Simulation summary

crystal; case; theory; remark; result
In in place of Hf at the 180° domain wall on (010) in polar orthorhombic (Pca21) Hf0.5Zr0.5O2; with the tetragonal pattern reversed and the polar layers in register, which is locally Pbca, cations ordered in planes that alternate along c, charge -1, defect at (0, 0, 0) of the non-polar parent's cell, one defect per 53 Å² of wall, wall moving with oxygen crossing the cation plane; r²SCAN+rVV10; "not checked against measurements; uncorrected for its images' field, which can attract the wall"; "domain-wall step barrier through the defect, easier direction 0.844 eV; Eb (wall step through the defect, harder direction) 0.874 eV; overall barrier to wall passage through the defect, lower-barrier direction 0.849 eV; maximum cumulative energy rise as the domain wall passes the defect, harder direction 0.874 eV"
Zr-for-Hf substitution at the (100)-plane 180° ferroelectric domain wall in o-phase (Pca2_1) Hf0.5Zr0.5O2; with the tetragonal pattern kept and the polar layers in register, cations ordered in planes that alternate along c, charge 0, defect at (0, 0, 0) of the non-polar parent's cell, one defect per 51 Å² of wall, wall moving with oxygen staying in its cation tetrahedron; r²SCAN+rVV10; "not checked against measurements; the fixed cell favours places midway through a step; depends on the cell's width"; "domain-wall step barrier through the defect, easier direction 0.226 eV; Eb (wall step through the defect, harder direction) 0.226 eV; overall barrier to wall passage through the defect, lower-barrier direction 0.289 eV; maximum cumulative energy rise as the domain wall passes the defect, harder direction 0.289 eV"
Nb-on-Li substitutional defect at the 180° ferroelectric domain wall parallel to (11-20) in R3c LiNbO3; the Y wall, charge +4, defect at (0.25, 0.25, 0.25) of the non-polar parent's rhombohedral cell, one defect per 82 Å² of wall; r²SCAN+rVV10; "not checked against measurements; uncorrected for its images' field, which can attract the wall"; "domain-wall step barrier through the defect, easier direction 1.215 eV; Eb (wall step through the defect, harder direction) 1.227 eV; overall barrier to wall passage through the defect, lower-barrier direction 1.258 eV; maximum cumulative energy rise as the domain wall passes the defect, harder direction 1.340 eV"
a vacancy of O at the 180° domain wall on (010) in polar orthorhombic (Pca21) HfO2; with the tetragonal pattern reversed and the polar layers in register, which is locally Pbca, charge +2, defect at (0.25, 0.25, 0.25) of the non-polar parent's cell, 4-fold O site, one defect per 53 Å² of wall, wall moving with oxygen staying in its cation tetrahedron; LDA on r²SCAN+rVV10 geometries; "not checked against measurements; a lower path may be missing; a lower form on the path isn't counted; a well on the path isn't counted; uncorrected for its images' field, which can attract the wall"; "domain-wall step barrier through the defect, easier direction 1.189 eV; Eb (wall step through the defect, harder direction) 1.250 eV"
hafnium substituting for aluminum at the 180-degree domain wall on (10-10) in wurtzite AlN; the zigzag inversion boundary IDB*, charge +1, one defect per 185 Å² of wall, wall moving held flat; r²SCAN on r²SCAN+rVV10 geometries; "not checked against measurements; uncorrected for its images' field, which can attract the wall"; "domain-wall step barrier through the defect, easier direction 5.527 eV; Eb (wall step through the defect, harder direction) 5.543 eV; overall barrier to wall passage through the defect, lower-barrier direction 6.036 eV; maximum cumulative energy rise as the domain wall passes the defect, harder direction 6.036 eV"
chromium substituting for aluminum at the 180-degree domain wall on (21-30) in wurtzite AlN; an IDB* with a kink every 2½ cells, whose step moves those kinks, charge 0, one defect per 82 Å² of wall; HSE06 on r²SCAN+rVV10 geometries; not checked against measurements; "domain-wall step barrier through the defect, easier direction 0.841 eV; Eb (wall step through the defect, harder direction) 0.851 eV; overall barrier to wall passage through the defect, lower-barrier direction 1.242 eV; maximum cumulative energy rise as the domain wall passes the defect, harder direction 1.282 eV; DW migration barrier, defect-free, same wall area 1.011 eV"
V_O point defect at the 180° DW on (010) in o-ZrO2 (Pca2_1); with the tetragonal pattern reversed and the polar layers in register, which is locally Pbca, charge +2, defect at (0.25, 0.75, 0.25) of the non-polar parent's cell, 3-fold O site, one defect per 54 Å² of wall, wall moving with oxygen crossing the cation plane; PBEsol on r²SCAN+rVV10 geometries; "not checked against measurements; uncorrected for its images' field, which can attract the wall"; "domain-wall step barrier through the defect, easier direction 0.858 eV; Eb (wall step through the defect, harder direction) 0.960 eV; overall barrier to wall passage through the defect, lower-barrier direction 1.007 eV; maximum cumulative energy rise as the domain wall passes the defect, harder direction 1.008 eV"
Ti-for-Zr substitution at the (010)-plane 180° ferroelectric domain wall in o-phase (Pca2_1) ZrO2; with the tetragonal pattern reversed and the polar layers in register, which is locally Pbca, charge 0, defect at (0, 0, 0) of the non-polar parent's cell, one defect per 54 Å² of wall, wall moving with oxygen crossing the cation plane; r²SCAN on r²SCAN+rVV10 geometries; not checked against measurements; "domain-wall step barrier through the defect, easier direction 0.603 eV; Eb (wall step through the defect, harder direction) 0.615 eV; overall barrier to wall passage through the defect, lower-barrier direction 0.750 eV; maximum cumulative energy rise as the domain wall passes the defect, harder direction 0.750 eV; DW migration barrier, defect-free, same wall area 0.688 eV"
Y_Hf + V_O complex at the (010)-plane 180° domain wall in Pca2₁ orthorhombic HfO2; with the tetragonal pattern reversed and the polar layers in register, which is locally Pbca, charge +1, defect at (0, 0, 0) and (0.25, -0.25, -0.25) of the non-polar parent's cell, 3-fold O site, one defect per 53 Å² of wall, wall moving with oxygen staying in its cation tetrahedron; PBEsol on r²SCAN+rVV10 geometries; "not checked against measurements; uncorrected for its images' field, which can attract the wall"; "domain-wall step barrier through the defect, easier direction 0.454 eV; Eb (wall step through the defect, harder direction) 0.694 eV; overall barrier to wall passage through the defect, lower-barrier direction 2.026 eV; maximum cumulative energy rise as the domain wall passes the defect, harder direction 2.138 eV"
Ta-for-Hf substitution at the (010)-plane 180° ferroelectric domain wall in o-phase (Pca2_1) HfO2; with the tetragonal pattern kept and the polar layers in register, charge +1, defect at (0, 0, 0) of the non-polar parent's cell, one defect per 53 Å² of wall, wall moving with oxygen staying in its cation tetrahedron; r²SCAN on r²SCAN+rVV10 geometries; "not checked against measurements; uncorrected for its images' field, which can attract the wall"; "domain-wall step barrier through the defect, easier direction 0.416 eV; Eb (wall step through the defect, harder direction) 0.459 eV; overall barrier to wall passage through the defect, lower-barrier direction 0.493 eV; maximum cumulative energy rise as the domain wall passes the defect, harder direction 0.493 eV"
La in place of Hf at the 180° domain wall on (100) in polar orthorhombic (Pca21) HfO2; with the tetragonal pattern reversed and the polar layers in register, charge -1, defect at (0, 0, 0) of the non-polar parent's cell, one defect per 51 Å² of wall, wall moving with oxygen crossing the cation plane; r²SCAN on r²SCAN+rVV10 geometries; "not checked against measurements; uncorrected for its images' field, which can attract the wall"; "domain-wall step barrier through the defect, easier direction 0.047 eV; Eb (wall step through the defect, harder direction) 0.342 eV; overall barrier to wall passage through the defect, lower-barrier direction 0.534 eV; maximum cumulative energy rise as the domain wall passes the defect, harder direction 0.587 eV"
Ti in place of Hf at the 180° domain wall on (010) in polar orthorhombic (Pca21) HfO2; with the tetragonal pattern kept and the polar layers in register, charge 0, defect at (0, 0, 0) of the non-polar parent's cell, one defect per 53 Å² of wall, wall moving with oxygen staying in its cation tetrahedron; r²SCAN+rVV10; not checked against measurements; "domain-wall step barrier through the defect, easier direction 0.243 eV; Eb (wall step through the defect, harder direction) 0.361 eV; overall barrier to wall passage through the defect, lower-barrier direction 0.530 eV; maximum cumulative energy rise as the domain wall passes the defect, harder direction 0.531 eV; DW migration barrier, defect-free, same wall area 0.264 eV"